crystal; space group; case; method; remark; largest shift of a host atom [Å]
ordered In0.75Ga0.25Se; P3m1; neutral interstitial O atom (O_i), calculated in a cell of 32 atoms; PBE+D3(BJ); -; 0.422
CrMoCN; Pmm2; neutral O interstitial, 32-atom cell; PBE; -; 0.595
NbZrN2; Pmma; neutral interstitial C atom (C_i), calculated in a cell of 32 atoms; PBEsol; -; 0.662
CaF2-type cobalt disilicide; -; neutral interstitial B atom (B_i), calculated in a cell of 48 atoms; PBEsol; doubtful: a reported test of magnetic order or of stability may not show what is said of it; 2.300
In6PAs3Sb2; Pmm2; neutral interstitial Cu atom (Cu_i), calculated in a cell of 24 atoms; LDA; -; 0.166
SnGeSi10; Cm; neutral Ge interstitial, 36-atom cell; r2SCAN; -; 0.147
ScCuBa2O4; P4/mmm; neutral Sc self-interstitial (Sc_i), calculated in a cell of 32 atoms; PBEsol; -; 0.863
K3Ta2NbO9; P4/mmm; neutral F interstitial, 30-atom cell; PBEsol; -; 1.207
Al2S3 (dialuminum trisulfide); R-3c; neutral interstitial H atom (H_i), calculated in a cell of 40 atoms; PBEsol; -; 0.175
Li3TaO4 (trilithium tantalate); Pmn2_1; neutral Ta self-interstitial (Ta_i), calculated in a cell of 32 atoms; PBEsol; -; 1.485
P; Cmce; neutral P interstitial, 48-atom cell; PBE+D3(BJ); -; 0.398
BaPbF6; R-3m; neutral F interstitial, under +1.6% of biaxial strain in the (0001) plane, 24-atom cell; PBEsol; -; 0.635
AlGa3In2N6; Cm; neutral N self-interstitial (N_i), calculated in a cell of 24 atoms; PBEsol; -; 0.749
AlBNP; R3m; neutral P self-interstitial (P_i), calculated in a cell of 28 atoms; PBE+D3(BJ); -; 1.365
Sn2TiS6; P-3m1; neutral S-on-Sn antisite (SSn), calculated in a cell of 36 atoms; PBE+D3(BJ); doubtful: the cells may differ in a second way, such as a distortion that only some of them made, so their differences needn't come from the stated change; 0.200
Li2Si2O5; Ccc2; neutral Si interstitial, 36-atom cell; PBEsol; -; 1.034